DFT results

formula  symmetry  system  method  remark  result
InP  #216  He in an interstitial site at the coherent twin boundary with (111) twin plane, a rotation twin, charge 0  r2SCAN (VASP)  -  Bader charge on He at the most stable fault site -0.1 e; distance from He to its nearest In neighbour at the most energetically favourable site in the fault 2.746 angstrom; Q_Bader(He), far from the fault -0.1 e; shortest nearest-neighbour distance d(He–In) at a site remote from the fault 2.626 angstrom; relaxation volume Ω_rel in the bulk-like region distant from the fault 3.1 Å3
LaAlO3 glass  -  one He atom, at one cell's bottleneck, in a ring of 2 Al, 2 La and 4 O atoms, centred 1.2 Å from the nearest atom of the undisturbed glass, closest contact He to O 2.18 Å, at the transition state  r2SCAN+rVV10  a learned potential made the glass; bonds of the glass change  net charge on the He atom by Bader partitioning -0.04 e; Δr_max of the host atoms 1.00 angstrom; host strain energy 0.53 eV
Cu  #225  decohesion at a (100) layer of interstitial helium atoms, 3.92 He per nm² or 1 per 4 primitive cells of the plane, neutral cell, cut between atomic planes 1.79 Å apart, with He on the relaxed surface after cleaving  r2SCAN meta-GGA  -  QTAIM atomic charge q(He) 0.00 e; closest He-Cu contact 4.086 angstrom
TiSi2  #63  migration of the He interstitial, at the highest saddle for diffusion along [001], He next to 2 Ti and 4 Si  r2SCAN meta-GGA  -  QTAIM atomic charge q(He) -0.16 e; V_Bader(He) 3.7 Å3